Crystal  Case  Theory  Remark  Result
clean Si(100)-p(2×2) surface with asymmetric dimers  surface Si atom (bonded to 3 Si, and to S of the adsorbate; 0.5 Å below the adsorbate-free surface's top heavy atom; one of 2 alike) beside adsorbed atomic S, surface concentration Γ = 0.85 nm⁻²  HSE06 ΔSCF on r²SCAN+rVV10 geometries  its lab check passed, but had no case like this  Si 2p3/2 binding energy (referenced to the vacuum level of the adsorbate-free surface, calibrated to one measured line) 104.45 eV; Si 2p3/2 binding energy shift relative to the substrate peak 0.15 eV
hydroxylated monoclinic HfO2(-111), with 2.3 terminal OH and 2.3 bridging OH per nm²  Si atom (bonded to 3 O and C, and to O of the surface) of intact adsorbed (3-aminopropyl)triethoxysilane, coverage 0.76 per nm²  r²SCAN ΔSCF on r²SCAN+rVV10 geometries  its lab check passed, but had no case like this; partly dissociated, with a bond stretched by over 18%; a bond of the surface opens  Si 2p3/2 binding energy (referenced to the vacuum level of the adsorbate-free surface, calibrated to one measured line) 106.70 eV
Mo(110) with half a monolayer of O adsorbed at three-fold hollows in a (2×1) pattern  Si atom (in C3H9Si; bonded to 3 C, and to O of the surface) of reacted SiMe3(OEt) (split into C3H9Si (on O) and C2H5O (on Mo)), surface concentration Γ = 0.89 nm⁻²  PBEsol ΔSCF on r²SCAN+rVV10 geometries  its lab check passed, but had no case like this; other products may be lower  silicon 2p3/2 electron binding energy below the Fermi level after calibration against a single experimental peak 101.05 eV
clean NiAl(110) surface  Si atom (in Cl5Si2; bonded to 3 Cl and Si) of reacted Si2Cl6 (split into Cl5Si2 (on Ni) and Cl (on Al and Ni)), surface concentration Γ = 1.08 nm⁻²  PBEsol ΔSCF on r²SCAN+rVV10 geometries  its lab check passed, but had no case like this; other products may be lower  silicon 2p3/2 electron binding energy below the Fermi level after calibration against a single experimental peak 102.10 eV